When PdBa2PH in P21/m, monoclinic is calculated with HSE, the calculated lowest direct bandgap is 1.177 eV.
When the (0 0 1) face of NbTi4CN4 in I4/mmm, tetragonal (10.6 Å film) is calculated with r²SCAN, the surface energy γ is 1.60 J/m2.
We ran HSE on a Re_W center in Al5W in P6322, hexagonal (1 in 6) and found that its density of states N(E) averaged over approximately E_F ± 0.4 eV is 0.161 states/eV per atom.
When the (1 0 0) face of AlNaSe2 in I4/mcm, tetragonal (15.1 Å film) is calculated with HSE, the calculated lowest direct bandgap is 3.284 eV.
We ran r²SCAN on a neutral Cr vacancy (site 3 of 3) in Ti3Cr3CN5 in P3m1 (48-atom cell, from the pure elements) (remark: not the ground state) and found that its formation enthalpy is 2.59 eV.
We ran r²SCAN on a V_Sc^{×} center in Al3Sc2N5 in Imm2, orthorhombic (50-atom cell) and found that its total magnetization of the cell is 3 μB and its largest single-site spin moment (m_max) is 0.637 μB.
We ran r²SCAN on Sn2Ca2SrBa in Pmn21, orthorhombic and found that its directional harmonic mean hole mass ⟨1/m_h*⟩⁻¹ is 0.414 m₀ and its alloy formation enthalpy from the Pnma parent compounds BaCaSn and SrCaSn is 3.895 meV/atom.
When a Se_Mo^{×} center (site 1 of 2) in a sheet of Mo2WSe6 (27-atom cell) is calculated with GGA-PBEsol, the IP is 4.83 eV.
When P substituting for S in PdAsS in P213 (1 in 8) is calculated with HSE, the ΔE_sub is 0.12 eV.
We ran HSE on PdMg2O4 in Imma, orthorhombic and found that its calculated largest spacing between adjacent energy levels near the Fermi level is 2.434 eV and its calculated HOMO-LUMO gap is 2.434 eV.
When ZrV4Mo in F-43m is calculated with SG4, the density of states N(E) averaged over approximately E_F ± 0.4 eV is 1.300 states/eV per atom.
When the (1 1 0) face of Al2Ir3Mo in P4/mmm, tetragonal (10.2 Å film) is calculated with HSE, the calculated VBM–CBM gap is 0.00 eV.
We ran GGA-PBEsol on the (1 1 0) face of Rh5Ru4 in I4/mmm, tetragonal (11.3 Å film) and found that its density of states N(E) averaged over approximately E_F ± 0.2 eV is 1.300 states/eV per atom.
We ran rev-vdW-DF2 on a V_W^{×} center in WNbTe4 in P-3m1, trigonal (48-atom cell, from the pure elements) (remark: doubtful: it includes the strain energy of another functional's geometry) and found that its formation enthalpy is 1.95 eV.
We ran MACE-MPA-0 (machine-learned potential) on an Ir_Si center in ditantalum silicide (Ta2Si) in I4/mcm, tetragonal (1 in 8) and found that its ΔE_sub is 0.39 eV.
We ran Stillinger-Weber (force field) on Zn3Hg6TeS5Se3 in P1, triclinic (middle pair) and found that its pair binding energy (negative = bound) is 0.021 eV.